{"compound": "wurtzite CaO in which 1 Ca atoms are replaced by Zn, in 16 formula units", "system": "fully optimized at 0 GPa", "method": "DFT (PBEsol)", "remark": "not checked against measurements; the wurtzite cell's phonons weren't tested", "energy difference from the rocksalt polymorph [meV per formula unit]": 157.7}
{"compound": "the reaction ScCp2Cl* + SiCl3* → ScCp2* + SiCl4* on Sc/Si-terminated ScSi(010) (axes c < a < b)", "method": "harmonic transition-state theory on RPBE//rev-vdW-DF2", "remark": "the path's real top is probably higher; only an estimate, as no saddle converged; a reactant or product has no intact minimum", "log10 of the forward rate constant in site⁻¹ s⁻¹ at 200 °C and unit coverages": -5.1, "log10 of the forward rate constant in site⁻¹ s⁻¹ at 300 °C and unit coverages": -2.1, "log10 of the forward rate constant in site⁻¹ s⁻¹ at 400 °C and unit coverages": 0.1}
{"compound": "GaAs (F-43m) at a substitutional Hg doping level of 3.4×10²⁰ cm⁻³ (Ga-site dopant fraction x = 1.56%)", "system": "host at its undoped r2SCAN lattice constants, with an ordered array of neutral impurities", "method": "r2SCAN meta-GGA", "remark": "not checked against measurements", "calculated ΔEg from dopant-induced strain only [eV]": -0.027}
{"compound": "regular Si-Ge bond near the interface of SiO2 on Ge(001)", "system": "0.2 Å into the amorphous SiO2 from interface 2, total charge 0, reaction: Si-Ge + HF → Si-F + H-Ge", "method": "HISS", "remark": "one path at one site in one model; an end point may not be fully relaxed; more than one step, with one saddle converged; the path dips below its start; not checked against measurements", "forward energy barrier [eV]": 1.63}
{"compound": "isolated Al adatom at an Cu-alloyed B-type step edge on Al(111) (Cu in alternate edge sites)", "method": "transition-state theory on PBEsol with r2SCAN+rVV10's prefactor", "remark": "the same calculation in r2SCAN+rVV10 missed its lab check on barriers; the added element's arrangement is assumed", "interlayer mass-transport rate per path, exchange mechanism, downward, at 25 °C [s⁻¹]": 2.4e+08, "interlayer mass-transport rate per path, exchange mechanism, downward, at 100 °C [s⁻¹]": 1.6e+09, "interlayer mass-transport rate per path, exchange mechanism, downward, at 250 °C [s⁻¹]": 1.4e+10, "interlayer mass-transport rate per path, exchange mechanism, downward, at 400 °C [s⁻¹]": 4.8e+10}
{"compound": "wurtzite ZnO", "space_group": "P63mc", "system": "Pb on Zn's site, charge +1, spin 1/2, about C3v symmetry, nucleus: Zn with 4 O at 1.94 to 2.00 Å, 3.34 Å from the atom with the most spin, mean of 6 alike", "method": "PBEsol on HSE06 geometries", "quadrupole coupling constant of ⁶⁷Zn [MHz]": 9.14, "spin density integrated over the atom's Voronoi cell [electrons]": 0.003}
{"compound": "4H-silicon carbide", "system": "boron–phosphorus defect pair (BSi–PSi), 4H polytype, charge 0, Cs symmetry, local vibrational mode: the 2nd highest of 3 found about its light atoms, in a phonon gap", "method": "r2SCAN meta-GGA", "remark": "its lab check passed, but had no case like this; the defect has a further local mode, which wasn't calculated", "harm. freq. [cm⁻¹]": 697, "harmonic wavenumber ν̃ after ¹¹B → ¹⁰B isotope substitution of the defect boron atom [cm⁻¹]": 704}
{"compound": "bilayer of GaSe-type GaInSe2 (Se-Ga-In-Se from the bottom) on SnSe2 in AbC AbbA stacking", "system": "stacking order: bottom → top, anions: uppercase, in-plane lattices: strained to match", "method": "optB86b-vdW", "remark": "not checked against measurements", "out-of-plane potential difference (top minus bottom, in vacuum) [mV]": -124.3, "rigid-layer shear (C) mode frequency [cm⁻¹]": 16.3, "interlayer breathing frequency ωLB in the rigid-layer model [cm⁻¹]": 24.9}
{"compound": "reaction HfH(NH2)(Cp)* → Hf(NH2)(Cp)* + H* on Hf/N-terminated HfN(100)", "method": "r2SCAN+rVV10//rev-vdW-DF2", "remark": "the same calculation in rev-vdW-DF2 missed its lab check", "activation energy (Ea) relative to the adsorbed reactant state [eV]": 1.01}
{"compound": "extra Ir atom in PSG with P:Si = 1:8", "system": "q = 0, average of the lowest-energy sites of the cells", "method": "r2SCAN meta-GGA", "remark": "this method missed its lab check; the glass is a bond-switching model", "dNN of Ir [Å]": 1.95}
{"compound": "BPSG dielectric containing three boron and two phosphorus atoms per 14 silicon atoms (represented by Si28B6P4O75)", "system": "reaction Si-O + CH3OH → Si-OCH3 + H-O of one molecule with one Si-O bond, at one 1.66 Å bond selected for a low transition-state energy, attacked Si coordinated by 4 O, leaving O by 1 P and 1 Si, Si–O–P angle 123°", "method": "r2SCAN+rVV10", "remark": "the glass is a bond-switching model; other bonds change too; rough, as the saddle's unstable mode wasn't resolved; includes a lasting rearrangement of the glass; a higher saddle may lie on the way", "transition-state ΔZPE with respect to the free molecule and the bare glass [eV]": 0.05}
{"compound": "reaction SiH3N(CH3)2* → N(CH3)2* + SiH3* on Co/Si-terminated CoSi(100) precovered with 3.2 Me-amd per nm²", "system": "1.56 nm² cell, Me-amd: N,N'-dimethylacetamidinate", "method": "harmonic transition-state theory on optB88-vdW//rev-vdW-DF2", "remark": "the same calculation in rev-vdW-DF2 missed its lab check on clean surfaces' barriers; it may split as it lands; the layer has a lower arrangement that the search missed; only an estimate, as no saddle converged; may be too fast, as any rise to the separated fragments isn't counted", "log10(kf/s⁻¹) at 200 °C": -4.8, "log10(kf/s⁻¹) at 300 °C": -1.6, "log10(kf/s⁻¹) at 400 °C": 0.7}
{"compound": "monoclinic ZrO2", "space_group": "P21/c", "system": "Si on Zr's site next to interstitial O, charge +1, spin 1/2, about C1 symmetry, nucleus: Si with 6 O at 1.73 to 1.87 Å, part of the defect, 1.85 Å from the atom with the most spin", "method": "HSE06 hybrid DFT", "remark": "the isotropic part lacks core polarization", "weakest principal silicon-29 hyperfine coupling [MHz]": 15.1, "intermediate-magnitude principal value of the ²⁹Si hyperfine tensor [MHz]": 16.2, "largest-magnitude principal value of the ²⁹Si hyperfine tensor [MHz]": 16.5}
{"compound": "tungsten mononitride (WN)", "space_group": "Pm-3m", "system": "V_W–S complex, S in a W vacancy surrounded by 3 W and 3 N, N host atoms displaced from ideal sites, vacancy creation included, S supplied by H2S decomposition to H2, removed W to pure W", "method": "r2SCAN meta-GGA", "remark": "not checked against measurements", "solution energy without ZPE correction [eV]": 3.54, "E_sol (with ZPE) [eV]": 3.47}
{"compound": "bare Mo(110)", "system": "surface Mo atom (bonded to 10 Mo, and to C of the adsorbate; level with the adsorbate-free surface's top heavy atom; one of 3 alike) beside intact adsorbed CH3, coverage 0.89 per nm²", "method": "r2SCAN+rVV10", "shortest Mo–Mo bond length [Å]": 2.66, "largest bonded Mo–Mo distance [Å]": 3.16, "r(Mo_surf–C_ads) [Å]": 2.43}
{"compound": "theta-alumina", "system": "magnesium–magnesium defect pair (MgAl–MgAl), charge 0, spin 1, on the Al site with 6 O at a mean 1.93 Å and the Al site with 6 O at a mean 1.93 Å, about Ci symmetry, nucleus: Mg with 6 O at 1.96 to 2.13 Å, part of the defect, 2.13 Å from the atom with the most spin, mean of 2 alike", "method": "PBEsol on HSE06 geometries", "remark": "the sign means little, as η is near 1", "²⁵Mg quadrupolar coupling constant CQ [MHz]": 6.49}
{"compound": "cleavage of Al(C2H5)2Cl* into Al(C2H5)2* and Cl* on the Al/Cu-terminated (101) surface of θ-phase CuAl2", "method": "optB88-vdW//rev-vdW-DF2", "remark": "this method puts whole depositions too far uphill", "ΔrE for separately adsorbed species [eV]": 0.18}
{"compound": "a-Ga-Zn-O (Ga:Zn = 5:1) containing an O_i defect", "system": "relative to (1/2)O2 with EF at the CB minimum, site whose relaxed q = 0 state is a peroxy group, bonds in Å: first O to Ga 1.98 and Zn 2.02, second O to Ga 1.89 and Zn 2.06", "method": "HSE06 hybrid DFT", "remark": "a learned potential made the glass; not checked against measurements, and a related check on crystals missed; a single hole may be bound too weakly; one site in one model", "defect formation energy, q = -1 [eV]": -0.24}
{"compound": "amorphous Si3N4 with 4.3 NH2 and 4.3 NH per nm²", "system": "etch step (*N)2(*NH)Si(OH) + H2O(g) → (*N)2Si(OH)2···*NH2 (H2O adding across the Si-N back bond (to *NH), with a neighbouring group of the surface as the proton's relay), at the Si that starts bonded to O at 1.64, N at 1.71, N at 1.79 and N at 1.86 Å, 1.16 nm² cell", "method": "HSE06-D3(BJ)//r2SCAN+rVV10", "remark": "not checked against measurements; one patch of a glass that a learned potential made; one site of one small amorphous model; the surface is metastable, as it has a lower form", "pre-reaction adsorption energy (negative = favorable) [eV]": -0.75}
{"compound": "Sn cluster of 4 atoms on the Si(111) surface, each top Si site bearing a single CH3", "system": "before reaction with the surface", "method": "HSE06+D3(BJ)//r2SCAN+rVV10", "remark": "the same calculation in r2SCAN+rVV10 missed its lab check", "heaped or upright form energy, taken relative to the flat-lying form [eV]": 0.29}
{"compound": "amorphous oxide with a metal composition of In:Ga:Zn = 2:3:1", "system": "Zn atom (bonded to 4 O; 3.23 Å from the defect) at interstitial H (charge +1; as a hydroxyl; nearest metals Ga at 2.3 Å, Zn at 2.5 Å, In at 2.6 Å, Ga at 3.0 Å and In at 3.2 Å)", "method": "LAK on r2SCAN geometries", "remark": "such values missed their lab check; a learned potential made the glass; the sign means little, as η is near 1", "⁶⁷Zn quadrupole coupling constant (C_Q) [MHz]": -7.1}
{"compound": "wet-etch step in which aqueous HF2⁻ breaks the Si-O bond of SiH(OSiH3)2-OSiH3 (a cluster representing HSQ)", "system": "extra explicit waters: 3, etchant: 1 M, mechanism: associative", "method": "r2SCAN-D4/SMD//B3LYP-D4", "remark": "this method missed its lab check", "relative free energy of the product complex (PC) at 25 °C, with the sum of the isolated reactants set to zero [kJ mol⁻¹]": 10.6}
{"compound": "clean W(100)", "system": "one impact of a neutral 8 eV He atom, θ = 0°, trajectory passing 1.29 Å from one outermost W and 1.64 Å from a second outermost W, substrate at 0 K, snapshot at the projectile's peak force", "method": "r2SCAN meta-GGA", "remark": "not checked against measurements; one trajectory, not a mean", "P.E. w.r.t. the resting slab and a non-interacting projectile [eV]": 3.91}
{"compound": "Ge(001)-2×1 surface without adsorbates", "system": "band of the Ge-Si stretch of SiH bonded to two Cl and Ge (one mode per cell) at the reacting site after the step SiH2Cl2(g) → SiHCl2* + H* (at the two atoms of one dimer (bare Ge and bare Ge)), slab model with a cell area of 2.6 nm²", "method": "r2SCAN+rVV10", "remark": "the product may have lower forms", "average length of the bonds undergoing the stretching vibration [Å]": 2.357, "k∥ (Cartesian, interatomic, along the bond) [eV/Å²]": 9.4, "relative weight of the specified vibration in the band [%]": 67}